Computed values

We ran r2SCAN meta-GGA on Fe6GeSi [Fm-3m] and found that its theoretical density is 7.55 g/cm^3, its energy above the lowest-energy combination of other phases is 4 meV per atom, its cohesive energy E$_{c}$ is 4.70 eV/atom and its DOS(E$_{F}$) is 0.39 per eV per atom.
We ran DFT (PBEsol) on Ca$_{3}$Rh$_{2}$H$_{9}$ [P-3m1, trigonal] and found that its theoretical density is 4.03 g/cm^3 and its DOS(E$_{F}$) is 0.39 per eV per atom.
We ran r2SCAN meta-GGA on SrRu2As2 [I4/mmm] and found that its theoretical density is 7.34 g/cm^3, its energy above the lowest-energy combination of other phases is -117 meV per atom, its cohesive energy E$_{c}$ is 4.79 eV/atom and its DOS(E$_{F}$) is 0.33 per eV per atom.
We ran r2SCAN meta-GGA on BiNbO$_{4}$ [C2/c, monoclinic] and found that its electron effective mass m* is 1.40 m_e.
We ran PBEsol, of the electrons alone on PbSnO$_{3}$ [R3c, rhombohedral] and found that its refr. index is 2.484 and its birefringence Δn is 0.055.
We ran HSE06 hybrid DFT on Ca$_{2}$MnAs$_{2}$ [Cmc2$_{1}$, orthorhombic] and found that its computed smallest valence-to-conduction band separation at the same k-point is 2.05 eV.
When marcasite FeTe2 [Pnnm] is calculated with r2SCAN meta-GGA, the proportion of κ$_{L}$ due to wave-like phonon tunnelling at room temperature (Boltzmann equation, r2SCAN) is 0.0 %, the κ$_{L}$ anisotropy (max/min) at room temperature from the r²SCAN phonon BTE is 1.11, the lattice thermal conductivity along the least conductive direction at room temperature (BTE, r2SCAN) is 17.52 W m-1 K-1, the mean phonon Γ/ω at room temperature (r2SCAN BTE) is 0.4 %, the r2SCAN-BTE phonon thermal conductivity at room temperature, maximised over all directions is 19.40 W m-1 K-1 and the r2SCAN BTE mean free path Λ$_{50}$ at 50% thermal conductivity accumulation at room temperature is 90.1 nm.
When CaCr$_{2}$Se$_{4}$ [P2/m, monoclinic] is calculated with r2SCAN, averaged at 300 K, the direction-averaged hole mass is 1.14 m_e.
We ran PET-MAD, harmonic (on a structure that the potential relaxed and DFT didn't) on Rb$_{2}$AgBiBr$_{6}$ [I4/m, tetragonal] (element: Rb) and found that its MLIP-predicted lowest ω$_{opt}$(Γ) (< 0 if imaginary) is 4 cm⁻¹, its ω$_{max}$(Γ) (MLIP, no LO-TO splitting) is 168 cm⁻¹, its MLIP-predicted frequency of the softest cell-doubling mode (negative for an unstable mode) is -10 cm⁻¹, its most negative phonon frequency (MLIP, 0 if no imaginary modes) is -10 cm⁻¹ and its phonon ω$_{max}$ (MLIP) is 174 cm⁻¹.
We ran r2SCAN, of the electrons alone on BeSiS [Pnma, orthorhombic] and found that its refr. index is 2.817 and its birefringence Δn is 0.193.
When MgIr$_{2}$Al$_{2}$ [I4/mmm, tetragonal] is calculated with r2SCAN+rVV10, for the best-conducting or the mean polarisation (remark: above a zero of ε1 at 1.64 eV that is too damped to count), the ħω_p of the lowest plasmon (most conductive polarisation or polarisation average) is 21.81 eV.
When CsSc$_{2}$In$_{3}$Te$_{8}$ [C2/m, monoclinic] (temperature: 300) is calculated with Boltzmann equation in PET-MAD, on a structure that the potential relaxed and DFT didn't, the orientationally averaged κ$_{ph}$ at room temperature from the BTE with MLIP force constants is 0.46 W m-1 K-1, the κ$_{ph}$ at room temperature along the most thermally conductive direction, from the BTE using a machine learning potential (MLP) is 0.67 W m-1 K-1, the lowest directional lattice thermal conductivity at room temperature from the Boltzmann transport equation with a machine-learning interatomic potential is 0.32 W m-1 K-1, the κ$_{L}$,max/κ$_{L}$,min at room temperature (MLIP, BTE) is 2.13, the orientation-averaged phonon thermal conductivity at room temperature excluding phonon-isotope scattering (BTE with MLIP force constants) is 0.46 W m-1 K-1 and the average fractional linewidth Γ/ω at room temperature from the phonon BTE with an ML potential is 6.6 %.
We ran r2SCAN meta-GGA on Na$_{2}$ZnGaH$_{2}$ [R3m, rhombohedral] and found that its volume is 16.8 A^3/atom.
We ran r2SCAN+rVV10 on Cu3TaTe4 [P-43m] and found that its maximum eigenvalue of the hole effective-mass tensor is 0.57 m_e, its separation ΔE between the top valence band and the next lower band at the hole band edge is 0.00 eV, its smallest vertical gap to the next band up among states near the conduction band edge is 0.37 eV, its minimum splitting between the top two valence bands near the VBM is 0.00 eV and its limited electron DOS mass is 2.35 m_e.
When LaCuSnH [P-3m1, trigonal] is calculated with r2SCAN meta-GGA, the formation energy per atom is -0.59 eV/atom.
We ran r2SCAN+rVV10 on Ge$_{3}$TeI$_{2}$Br$_{2}$ [P-3m1, trigonal] and found that its theoretical density is 5.11 g/cm^3, its energy above the lowest-energy combination of other phases is 39 meV per atom and its cohesive energy E$_{c}$ is 2.87 eV/atom.